First-principles data

Ga1 La1 Si2 (P3̄m1), on the lattice of LaAlSi2 / PET-MAD-S 1.6 (machine-learned potential) / lowest zone-center optical phonon frequency (negative if imaginary) 37.01 cm^-1
FrBe2BO3F2 (R32), +2% biaxial strain in the (0001) plane / r2SCAN meta-GGA / lowest zone-center optical phonon frequency (negative if imaginary) 66.02 cm^-1 / average high-frequency dielectric constant 2.311 / long-wavelength refractive index n_∞ averaged over polarisation directions 1.520 / signed birefringence (n_ε − n_ω) -0.059